Computed values

| Crystal | Space group | System | Functional | Result |
|---|---|---|---|---|
| cubic LaAlO3 | - | [110] axis strained by +3%, remaining dimensions unchanged | PBE | mean distance to the nearest neighbour 2.075 Å; shortest distance from La to its first shell of neighbours 2.695 Å; longest distance from La to its first shell of neighbours 2.775 Å |
| otavite (CdCO3) | - | (0001) plane strained biaxially by +4.5%, remaining dimensions unchanged | PBEsol | mean distance to the nearest neighbour 1.521 Å; shortest distance from C to its first shell of neighbours 1.303 Å; longest distance from C to its first shell of neighbours 1.303 Å |
| Cd3SnSe2Te2 | Pmmm | on the lattice of Pb3SnSe2Te2 | r2SCAN | mean distance to the nearest neighbour 3.139 Å; mean distance from the Cd site to its 6 nearest neighbours 3.157 Å |
| MgTi | R-3m | at the lattice parameters of MgHf | r2SCAN | mean distance to the nearest neighbour 3.054 Å; mean distance from the Ti site to its 12 nearest neighbours 3.139 Å |
| Al8Te2Se3S3 | Cm | -2.25% biaxial strain in the (100) plane, other dimensions held | r2SCAN+D3(BJ) | mean distance to the nearest neighbour 2.399 Å; shortest distance from Al to its first shell of neighbours 2.321 Å; longest distance from Al to its first shell of neighbours 2.598 Å |
| In2Ga2Se3Te | P3m1 | [11-20]–[1-100] shear strain: +3.38% | PBE+D3(BJ) | mean distance to the nearest neighbour 2.596 Å; shortest distance from Se to its first shell of neighbours 2.523 Å; longest distance from Se to its first shell of neighbours 2.654 Å |
| In2Ga2SSe3 | P3m1 | (0001) plane strained biaxially by +4.5%, remaining dimensions unchanged | PBE+D3(BJ) | mean distance to the nearest neighbour 2.587 Å; shortest distance from S to its first shell of neighbours 2.571 Å; longest distance from S to its first shell of neighbours 2.571 Å |
| Ni2AgSn | Fm-3m | (111) plane strained biaxially by +2.4%, remaining dimensions unchanged | PBE | mean distance to the nearest neighbour 2.673 Å; shortest distance from Sn to its first shell of neighbours 2.665 Å; longest distance from Sn to its first shell of neighbours 2.744 Å |
| tetragonal Nb5Ge3 | - | (110) plane strained biaxially by -4.5%, remaining dimensions unchanged | PBE | mean distance to the nearest neighbour 2.560 Å; shortest distance from Ge to its first shell of neighbours 2.472 Å; longest distance from Ge to its first shell of neighbours 2.879 Å |
| ScAl2N3 | P63mc | +1.12% shear strain between [1-100] and [11-20] | PBEsol | mean distance to the nearest neighbour 1.921 Å; shortest distance from Sc to its first shell of neighbours 2.001 Å; longest distance from Sc to its first shell of neighbours 2.143 Å |
| VSSe | - | two-dimensional crystal, at the lattice parameters of MoSSe | PBEsol | mean distance to the nearest neighbour 2.382 Å; height between the outermost atoms 3.216 Å; mean distance from the V site to its 6 nearest neighbours 2.408 Å |
| NbSnS3Se | P3m1 | on the lattice of VSnS3Se | PBE+D3(BJ) | mean distance to the nearest neighbour 2.538 Å; mean distance from the Nb site to its 6 nearest neighbours 2.502 Å |
| MgZnO2 | P3m1 | at the lattice parameters of CdZnO2 | PBEsol | mean distance to the nearest neighbour 2.065 Å; mean distance from the Mg site to its 4 nearest neighbours 2.080 Å |
| InAlPSb | P3m1 | at the lattice parameters of InGaPSb | PBE | mean distance to the nearest neighbour 2.552 Å; mean distance from the Al site to its 4 nearest neighbours 2.541 Å |
| WMoN2 | P3m1 | (10-10) plane strained biaxially by +2%, remaining dimensions unchanged | PBE | mean distance to the nearest neighbour 2.039 Å; shortest distance from Mo to its first shell of neighbours 2.056 Å; longest distance from Mo to its first shell of neighbours 2.091 Å |
| SnCdO2 | P2_1/m | at the lattice parameters of SnZnO2 | PBE+D3(BJ) | mean distance to the nearest neighbour 2.082 Å; mean distance from the Cd site to its 4 nearest neighbours 2.244 Å |
| SnGe | P63mc | +2.4% uniaxial strain along [0001], other dimensions held | PBEsol | mean distance to the nearest neighbour 2.659 Å; shortest distance from Sn to its first shell of neighbours 2.659 Å; longest distance from Sn to its first shell of neighbours 2.697 Å |
| Cs2SiF6 | Fm-3m | [111] axis strained by +2%, remaining dimensions unchanged | PBEsol | mean distance to the nearest neighbour 2.034 Å; shortest distance from F to its first shell of neighbours 1.709 Å; longest distance from F to its first shell of neighbours 1.709 Å |
| Ti4S5TeSe2 | Cm | at the lattice parameters of Sn4S5TeSe2 | r2SCAN | mean distance to the nearest neighbour 2.389 Å; mean distance from the Ti site to its 6 nearest neighbours 2.597 Å |
| GeSb2SeTe3 | - | two-dimensional crystal, +1% uniaxial strain along the shortest lattice vector | PBE | mean distance to the nearest neighbour 2.932 Å; height between the outermost atoms 11.02 Å; shortest distance from Se to its first shell of neighbours 2.675 Å; longest distance from Se to its first shell of neighbours 2.700 Å; transverse strain in the plane -0.237 % |
| Zr2TiSe6 | - | two-dimensional crystal | LDA | mean distance to the nearest neighbour 2.565 Å; height between the outermost atoms 3.133 Å; lattice constant a 6.248 Å; mean distance from the Ti site to its 6 nearest neighbours 2.544 Å |
| Ba2OS | R-3m | +2% biaxial strain in the (0001) plane, other dimensions held | PBEsol | mean distance to the nearest neighbour 2.929 Å; shortest distance from Ba to its first shell of neighbours 2.864 Å; longest distance from Ba to its first shell of neighbours 3.121 Å |
| LaYO3 | P-3m1 | [11-20]–[1-100] shear strain: +3.38% | PBE | mean distance to the nearest neighbour 2.356 Å; shortest distance from La to its first shell of neighbours 2.318 Å; longest distance from La to its first shell of neighbours 2.744 Å |
| Hf2TiVN4 | P2/m | (001) plane strained biaxially by -2.4%, remaining dimensions unchanged | PBE | mean distance to the nearest neighbour 2.145 Å; shortest distance from Hf to its first shell of neighbours 2.189 Å; longest distance from Hf to its first shell of neighbours 2.197 Å |
| Cs2AgInCl6 | Fm-3m | at the lattice parameters of Cs2AgInBr6 | r2SCAN | mean distance to the nearest neighbour 2.891 Å; mean distance from the Cl site to its 2 nearest neighbours 2.766 Å |
| CsCoCl3 | R-3m | at the lattice parameters of CsMnCl3 | PBEsol | mean distance to the nearest neighbour 2.654 Å; mean distance from the Co site to its 6 nearest neighbours 2.448 Å |
| BaCaSn2O6 | Fm-3m | at the lattice parameters of BaCaTi2O6 | PBEsol | mean distance to the nearest neighbour 2.122 Å; mean distance from the Sn site to its 6 nearest neighbours 1.960 Å |
| Au4Zn | R-3m | +2.4% biaxial strain in the (0001) plane, other dimensions held | PBE | mean distance to the nearest neighbour 2.850 Å; shortest distance from Zn to its first shell of neighbours 2.754 Å; longest distance from Zn to its first shell of neighbours 2.999 Å |
| CdI2 | - | sheet, +0.8% biaxial strain in its plane | PBEsol | mean distance to the nearest neighbour 2.983 Å; height between the outermost atoms 3.381 Å; shortest distance from I to its first shell of neighbours 2.983 Å; longest distance from I to its first shell of neighbours 2.983 Å |
| RhCo6Ni5 | P3m1 | [0001] axis strained by +1.6%, remaining dimensions unchanged | PBE | mean distance to the nearest neighbour 2.494 Å; shortest distance from Rh to its first shell of neighbours 2.531 Å; longest distance from Rh to its first shell of neighbours 2.657 Å |
| CdZn3O4 | Pm | (001) plane strained biaxially by +3%, remaining dimensions unchanged | PBE | mean distance to the nearest neighbour 2.060 Å; shortest distance from Cd to its first shell of neighbours 2.216 Å; longest distance from Cd to its first shell of neighbours 2.275 Å |
| ZrGeO4 | R-3m | +1.2% shear strain between [1-100] and [0001] | r2SCAN | mean distance to the nearest neighbour 1.787 Å; shortest distance from O to its first shell of neighbours 1.725 Å; longest distance from O to its first shell of neighbours 1.954 Å |